compound	case	method	remark	result
the reaction NH2N* → NHN* + H* on Mo(321)	-	rev-vdW-DF2	-	breaking N-H bond distance at the TS 1.38 angstrom; magnitude of the imaginary frequency at the transition state in the rigid-slab approximation 1326 cm^-1; Q_ads^TS (Bader, net) -1.24 e; zero-point energy correction to the forward activation energy -0.22 eV
reaction CHNH(a) → HCN(a) + H(a) on Al-terminated γ-TiAl(110)	-	rev-vdW-DF2	-	breaking N-H bond distance at the TS 1.38 angstrom; magnitude of the imaginary frequency at the transition state in the rigid-slab approximation 1216 cm^-1; Q_ads^TS (Bader, net) -2.37 e; zero-point energy correction to the forward activation energy -0.15 eV
hydrogen transfer from adsorbed Ta(NH₂)F₄ to the N-terminated ε-TaN(101̄1) surface to form adsorbed Ta(NH)F₄	-	rev-vdW-DF2	-	breaking N-H bond distance at the TS 1.41 angstrom; magnitude of the imaginary frequency at the transition state in the rigid-slab approximation 1608 cm^-1; Q_ads^TS (Bader, net) -0.79 e; zero-point energy correction to the forward activation energy -0.17 eV
H-transfer step from adsorbed CNH₂ to the Rh(111) surface, CNH₂* → CNH* + H*	-	rev-vdW-DF2	-	breaking N-H bond distance at the TS 1.46 angstrom; magnitude of the imaginary frequency at the transition state in the rigid-slab approximation 1298 cm^-1; Q_ads^TS (Bader, net) -0.23 e; zero-point energy correction to the forward activation energy -0.20 eV
acac* + NH₃* → Hacac* + NH₂* on Ir(111)	Hacac: acetylacetone (enol), acac: acetylacetonate	rev-vdW-DF2	-	breaking N-H bond distance at the TS 2.09 angstrom; r(O···H) of the newly forming bond in the transition structure 1.01 angstrom; magnitude of the imaginary frequency at the transition state in the rigid-slab approximation 152 cm^-1; Q_ads^TS (Bader, net) -0.67 e; zero-point energy correction to the forward activation energy -0.08 eV
reaction Ti(N(CH3)2)2Cp(NH)* → Ti(HN(CH3)2)(N(CH3)2)CpN* on N/Ti-terminated TiN(100)	-	rev-vdW-DF2	a much lower path may exist	breaking N-H bond distance at the TS 1.29 angstrom; r(N···H) of the newly forming bond in the transition structure 1.41 angstrom; magnitude of the imaginary frequency at the transition state in the rigid-slab approximation 1321 cm^-1; Q_ads^TS (Bader, net) -0.59 e; zero-point energy correction to the forward activation energy -0.10 eV
the reaction NH3* → NH2* + H* on Ru(0001)	-	rev-vdW-DF2	-	breaking N-H bond distance at the TS 1.42 angstrom; magnitude of the imaginary frequency at the transition state in the rigid-slab approximation 1206 cm^-1; Q_ads^TS (Bader, net) -0.11 e; zero-point energy correction to the forward activation energy -0.18 eV
CNH* dissociation to CN* and H* on NiSi(010) with mixed Ni/Si termination (indexed with b < a < c)	-	rev-vdW-DF2	-	breaking N-H bond distance at the TS 1.42 angstrom; magnitude of the imaginary frequency at the transition state in the rigid-slab approximation 1337 cm^-1; Q_ads^TS (Bader, net) -1.56 e; zero-point energy correction to the forward activation energy -0.18 eV
elementary step CH₃NH₂* + * → CH₃NH* + H* on tetragonal WSi₂(112) with Si termination	-	rev-vdW-DF2	-	breaking N-H bond distance at the TS 1.50 angstrom; magnitude of the imaginary frequency at the transition state in the rigid-slab approximation 1147 cm^-1; Q_ads^TS (Bader, net) -0.59 e; zero-point energy correction to the forward activation energy -0.22 eV
the reaction CNH2* → CNH* + H* on Si/Ti-terminated C54-TiSi2(131) (axes a < b < c)	-	rev-vdW-DF2	-	breaking N-H bond distance at the TS 1.40 angstrom; magnitude of the imaginary frequency at the transition state in the rigid-slab approximation 1262 cm^-1; Q_ads^TS (Bader, net) -1.43 e; zero-point energy correction to the forward activation energy -0.21 eV
H-transfer step from adsorbed CH₂NH to the Pt(111) surface, CH₂NH* → CH₂N* + H*	-	rev-vdW-DF2	-	breaking N-H bond distance at the TS 1.54 angstrom; magnitude of the imaginary frequency at the transition state in the rigid-slab approximation 1083 cm^-1; Q_ads^TS (Bader, net) -0.13 e; zero-point energy correction to the forward activation energy -0.19 eV
Mo(NH₃)I* decomposition to Mo(NH₂)I* + H* over Mo/N-terminated β-Mo₂N(001)	-	rev-vdW-DF2	-	breaking N-H bond distance at the TS 1.33 angstrom; magnitude of the imaginary frequency at the transition state in the rigid-slab approximation 1131 cm^-1; Q_ads^TS (Bader, net) -0.32 e; zero-point energy correction to the forward activation energy -0.17 eV